DFT results

According to DFT-LDA, the (11-20) SnSi2Ge3 surface in P3m1 (8.0 Å film, hydrogen-capped) has a distance between the slab's top and bottom atomic planes, not counting H of 6.395 Å and a shortest distance between non-H atoms of 2.366 Å.
At the GGA-PBE level, the (111) surface of α-Sn in Fd-3m (11.5 Å film, hydrogen-capped) shows a distance between the slab's top and bottom atomic planes, not counting H of 8.487 Å and a shortest distance between non-H atoms of 2.863 Å.
At the GGA-PBE level, the (0001) ordered Sn0.5Ge0.5 surface in R-3m (7.2 Å film, hydrogen-capped) shows a distance between the slab's top and bottom atomic planes, not counting H of 4.173 Å and a shortest distance between non-H atoms of 2.478 Å.
According to r²SCAN, the (110) facet of diamond (C) (5.0 Å film, hydrogen-capped) has a distance between the slab's top and bottom atomic planes, not counting H of 3.730 Å and a shortest distance between non-H atoms of 1.522 Å.
According to GGA-PBE, the (001) facet of open-framework Si (Si24) in Cmcm (12.8 Å film, hydrogen-capped) has a distance between the slab's top and bottom atomic planes, not counting H of 10.33 Å and a shortest distance between non-H atoms of 2.349 Å.
According to GGA-PBE, the (001) Ge surface (8.6 Å film, hydrogen-capped) has a distance between the slab's top and bottom atomic planes, not counting H of 7.075 Å and a shortest distance between non-H atoms of 2.469 Å.
According to GGA-PBEsol, the (010) surface of SnGeSi4 in Imm2 (6.0 Å film, hydrogen-capped) has a distance between the slab's top and bottom atomic planes, not counting H of 4.089 Å and a shortest distance between non-H atoms of 2.341 Å.
According to GGA-PBEsol, the (110) zinc-blende Si0.5Ge0.5 surface (7.8 Å film, hydrogen-capped) has a distance between the slab's top and bottom atomic planes, not counting H of 5.819 Å and a shortest distance between non-H atoms of 2.382 Å.
According to GGA-PBEsol, the (11-20) surface of SnSi3 in R3m (4.0 Å film, hydrogen-capped) has a distance between the slab's top and bottom atomic planes, not counting H of 2.114 Å and a shortest distance between non-H atoms of 2.342 Å.
At the GGA-PBE level, the (010) Ge5Si surface in Imm2 (6.1 Å film, hydrogen-capped) shows a distance between the slab's top and bottom atomic planes, not counting H of 3.935 Å and a shortest distance between non-H atoms of 2.414 Å.
At the GGA-PBEsol level, the (100) Ge5Sn surface in I-4m2 (4.1 Å film, hydrogen-capped) shows a distance between the slab's top and bottom atomic planes, not counting H of 2.103 Å and a shortest distance between non-H atoms of 2.425 Å.
At the r²SCAN level, the (11-20) SnSi5 surface in P3m1 (4.0 Å film, hydrogen-capped) shows a distance between the slab's top and bottom atomic planes, not counting H of 2.166 Å and a shortest distance between non-H atoms of 2.339 Å.